Crystal, Symmetry, Case, Theory, Remark, Surface energy [J/m2], expt.
W2Mo, P-3m1, "(10-10) surface, 11.5 Å film", MACE-MPA-0 (machine-learned potential), -, 3.64, -
(001)-oriented rutile-type zirconium dioxide surface, P4₂/mnm, 4.8 Å thick film, rigid-ion Morse (force field), -, 3.09, "ZrO2 (monoclinic, P21/c): mean surface energy 2.9 J/m² (surface enthalpy, hydrated surface, averaged over facets, calorimetry on nanoparticles)"
(001)-oriented δ-hafnium mononitride surface, -, 6.8 Å thick film, LDA, doubtful: it includes the strain energy of another functional's geometry, 1.90, -
(010)-oriented orthorhombic Cd₃SeTe₂ surface, Imm2, 20.2 Å thick film, PBEsol, -, 0.27, -
ScNbGa2Sb2, Amm2, "(010) surface, 7.9 Å film", PBEsol, -, 1.15, -
BaAl4, I4/mmm, "(100) surface, 9.0 Å film", PBEsol+D3(BJ), doubtful: it includes the strain energy of another functional's geometry, 1.21, -
tetragonal HfO₂ (hafnia), P4₂/nmc, "(100) surface plane, 5.3 Å thick film", LDA, -, 2.10, -
zinc-blende ZnS, F-43m, "(110) surface, 3.8 Å film", MACE-MPA-0 (machine-learned potential), -, 0.33, -
(010)-oriented monoclinic Pt-Pd-Hg compound PtPd₂Hg surface, C2/m, 4.4 Å thick film, vdW-DF-C09, doubtful: it includes the strain energy of another functional's geometry, 2.07, -
(112̄0)-oriented rhombohedral ordered In₀.₄Ga₀.₆As surface, R3m, 4.1 Å thick film, MACE-MPA-0 (machine-learned potential), -, 0.43, -
CuSe, F-43m, "(110) surface, 3.8 Å film", PBEsol, -, 0.50, -
titania(B), C2/m, "(001) surface plane, 19.0 Å thick film", Buckingham (force field), -, 1.04, "TiO2 (rutile, P42/mnm): mean surface energy 2.2 J/m² (calorimetry)"
Cu2AlN2I, I-4m2, "(100) surface, 5.7 Å film", PBE, -, 0.63, -
CrB-type CaSi, Cmcm, "(100) surface, 9.0 Å film", PET-OMat-S (machine-learned potential), -, 0.87, -
Si3CSn2, Imm2, "(100) surface, 11.2 Å film", PBEsol, -, 0.61, -
orthorhombic YVSi₂ (yttrium vanadium silicide), Pmc2₁, "(010) surface plane, 10.8 Å thick film", PBE, -, 1.37, -
(101̄0)-oriented MgZn2-type ScOs₂ surface, -, 8.9 Å thick film, r2SCAN, -, 2.65, -
BeGePAs, R3m, "(11-20) surface, 5.6 Å film", PBEsol, -, 0.92, -
rhombohedral ScVC₂ (scandium vanadium carbide), R3̄m, "(101̄0) surface plane, 3.5 Å thick film", PBE, -, 2.24, -
Ta3Mo3N4, P4mm, "(110) surface, 4.3 Å film", PBE, -, 1.92, -
(100)-oriented monoclinic ordered Sc₀.₅Al₀.₅N surface, C2/m, 6.6 Å thick film, MACE-MPA-0 (machine-learned potential), -, 1.05, -
tetragonal BaMgSi (barium magnesium silicide), P4/nmm, "(100) surface plane, 6.9 Å thick film", PET-OMAD-S (machine-learned potential), -, 0.81, -
S phase (MgCuAl₂), -, "(001) surface plane, 14.1 Å thick film", LDA, doubtful: it includes the strain energy of another functional's geometry, 1.64, -
(001)-oriented orthorhombic Ru-Pt compound Ru₂Pt surface, Immm, 8.2 Å thick film, PET-MAD-S 1.6 (machine-learned potential), -, 3.20, -
Mg2PCl, P-6m2, "(11-20) surface, 6.7 Å film", MACE-MPA-0 (machine-learned potential), -, 0.29, -
PdNiSi2, Pmmn, "(010) surface, 9.9 Å film", PET-OMat-S (machine-learned potential), -, 1.23, -
(010)-oriented orthorhombic In₃P₂As surface, Imm2, 18.9 Å thick film, PET-OMAD-S (machine-learned potential), -, 0.68, -
tetragonal Mn₂Sb (dimanganese antimonide), P4/nmm, "(100) surface plane, 7.7 Å thick film", PBEsol, "not the ground state; doubtful: the cells may differ in a second way, such as a distortion that only some of them made, so their differences needn't come from the stated change", 1.38, -
rhombohedral MgPdO₂ (magnesium palladium oxide), R3̄m, "(101̄0) surface plane, 5.3 Å thick film", LDA, doubtful: it includes the strain energy of another functional's geometry, 1.16, -
(112̄0)-oriented hexagonal Tl₂VCS surface, P6̄m2, 3.5 Å thick film, r2SCAN, doubtful: it includes the strain energy of another functional's geometry, 0.62, -
tetragonal YScInN₃ (yttrium scandium indium nitride), I4mm, "(110) surface plane, 4.7 Å thick film", PET-OMat-S (machine-learned potential), -, 0.79, -
(110)-oriented zincblende cadmium sulphide surface, F4̄3m, 12.4 Å thick film, PET-MAD-S 1.6 (machine-learned potential), -, 0.45, -